Simulation summary

| formula | system | theory | remark | result |
|---|---|---|---|---|
| hydroxylated wurtzite ZnO(0001), with 5.6 bridging OH per nm² | ordered monolayer of the silanetriol C8H20O3Si (O-H* + R-Si(OH)3 → O-Si(OH)2R* + H2O, R = octyl), packing density 3.7 molecules/nm², 2 per supercell | rev-vdW-DF2 | this kind of calculation missed its lab check; the polar slab has an unscreened field; such changes were mostly too negative; the silanes aren't cross-linked; protons moved, so the layer isn't quite the equation's product; includes a rearrangement of the surface | surface-dipole contribution to the work function change on coating (vacuum-level step, no band bending) 2.15 eV |
| decomposition of AlH(CH3)2* to AlH(CH3)* + CH3* on acac-covered Al/Ni-terminated NiAl(110) at 2.4 acac/nm² | 1.64 nm² cell, acac: acetylacetonate | RPBE//rev-vdW-DF2 | this method puts whole depositions too far uphill; an adsorbed state may be short-lived | energy change of the surface reaction, each species adsorbed on its own -0.14 eV |